Calculated properties

At the r2SCAN0 level, Cd3BeTe4 (P-43m, no. 215) shows a calculated energy band gap of 3.0 eV.
At the r²SCAN level, Sr3NpO6 (R-3, no. 148) shows a calculated energy band gap of 2.3 eV.
At the HSE06 level, CuNbO3 (R-3, no. 148) shows a calculated energy band gap of 2.4 eV. Experimentally, CuNbO3 (monoclinic, C2/m) has a band gap of 2.0 eV.
According to DD-RSH-CAM, CaSc2S4 (Pnma, no. 62) has a calculated energy band gap of 2.6 eV.
According to HSE06, AlSiTe (R-3m, no. 166) has a calculated energy band gap of 1.7 eV.
At the HSE06 level, ordered CuIn0.5Al0.5Te2 (I-4, no. 82) shows a calculated energy band gap of 1.6 eV.
At the HSE06 level, TeF4 (P212121, no. 19) shows a calculated energy band gap of 5.9 eV.
According to PBEsol, Al3Se4 (P-43m) has a calculated energy band gap of 0.0 eV.
At the r²SCAN level, Y2Os5P2 (P4/mmm, no. 123) shows a calculated energy band gap of 0.0 eV.
At the HSE06 level, MgUF6 (Fm-3m, no. 225) shows a calculated energy band gap of 3.6 eV.
At the r²SCAN level, Ti3TaGe2C2 (P3m1, no. 156) shows a calculated energy band gap of 0.0 eV.
At the DD-RSH-CAM with spin-orbit coupling level, Ag2W2O7 (P-1, no. 2) shows a calculated energy band gap of 3.8 eV.
At the HSE06 level, Sm6WO12 (R-3) (remark: 4f levels left out) shows a calculated energy band gap of 4.4 eV.
At the HSE06 level, HgSnS3 (P21/m, no. 11) shows a calculated energy band gap of 1.2 eV.
At the r2SCAN+rVV10 level, β-TaON (P21/c, no. 14) shows a calculated energy band gap of 2.3 eV. As measured, TaON (P21/c) has a band gap of 2.29 eV.
At the r²SCAN level, YHf2N3 (P63mc, no. 186) shows a calculated energy band gap of 0.0 eV.